First-principles data

Crystal; Space group; Functional; Result
GaOF; Pmmn; r2SCAN+rVV10; V/N 10.6 A^3/atom
Rh3NbY2; R-3m; r2SCAN; "principal component of the electric field gradient at the yttrium site 3.67 ×10²¹ V/m²; yttrium electric field gradient (EFG) asymmetry parameter 0.00; principal component of the electric field gradient at the niobium site -4.31 ×10²¹ V/m²; niobium electric field gradient (EFG) asymmetry parameter 0.00; Nb quadrupolar coupling magnitude 33.3 MHz; highest NQR transition frequency for Nb 5.56 MHz"
FeRh2Si; I4/mmm; r2SCAN; "real permittivity ε′ at 633 nm 9.8; dielectric loss factor ε″ at 633 nm wavelength 19"
SrInP2O8; C2/m; HSE06; theoretical single-spin-channel band gap 6.49 eV
AlCuBaGe2; I-4m2; r2SCAN; "Ge 4s orbital occupancy per atom 1.4; centre of gravity of the occupied Ge 4s states with respect to the Fermi energy -9.01 eV; Ge 4p orbital occupancy per atom 3.4; centre of gravity of the occupied Ge 4p states with respect to the Fermi energy -3.19 eV"
PuNpNa2N4; P2/m; r2SCAN; "b-axis hole effective mass 2.3 mₑ; m* of holes at 4° from the c-axis 2.5 mₑ; effective mass of holes at 4° to the bc-plane normal 10 mₑ"
HgMnTeO6; P312; r2SCAN+U; "average partial charge on mercury by Bader partitioning 1.28 e; average partial charge on manganese by Bader partitioning 2.02 e; average partial charge on tellurium by Bader partitioning 3.40 e; average partial charge on oxygen by Bader partitioning -1.12 e"
Ba2AsI; R-3m; r2SCAN+rVV10 shifted to the HSE06 gap; "ordinary refractive index at 589 nm 2.76; refractive index along the c axis at 589 nm 2.73"
CaCuCmO3Cl; P4/nmm; r2SCAN shifted to the HSE06 gap; "ordinary refractive index at 589 nm 2.38; refractive index along the c axis at 589 nm 1.97"
Ti2RuPd; P4/mmm; r2SCAN; "average partial charge on titanium by Bader partitioning 1.42 e; average partial charge on ruthenium by Bader partitioning -1.52 e; average partial charge on palladium by Bader partitioning -1.32 e"
SnInNi3S2; R-3m; r2SCAN; "resistivity × MFP, worst axis 20.6 ×10⁻¹⁶ Ω m²; charge-current spin polarization Pj 13 %"
Zr6FeZn; I4/mmm; r2SCAN; "elastic constant C11 145 GPa; elastic constant C12 80.0 GPa; elastic constant C13 82.5 GPa; elastic constant C33 130 GPa; elastic constant C44 55.5 GPa; elastic constant C66 52.6 GPa"
L12 In3Yb; -; r2SCAN; "elastic constant C11 89.5 GPa; elastic constant C12 32.9 GPa; elastic constant C44 37.0 GPa"
PtMgLa2O6; P21/c; r2SCAN; "electron m* (∥ b) 1.7 mₑ; electron effective mass me* at 7° from the (001) normal 2.0 mₑ; effective mass of electrons at an angle of 7° to the crystallographic a axis 2.2 mₑ"
HgMgLiF6; C2/c; r2SCAN shifted to the HSE06 gap; "theoretical blueshift of the absorption onset from the bandgap 0.01 eV; direct absorption onset at α = 10 μm⁻¹ 1.59 eV; direct absorption coefficient at 589 nm 34 per μm; ideal solar cell efficiency η (thickness L = 0.5 μm, direct absorption) 30.5 %"
HgCu2I3Br; Cm; r2SCAN with spin–orbit coupling; "valence-band split-off energy 0.32 eV; VB spin splitting 14 meV; valence-band spin-splitting constant 0.45 eV Å; conduction-band spin splitting 16 meV; SOC-induced spin-splitting parameter α (conduction band) 0.52 eV Å"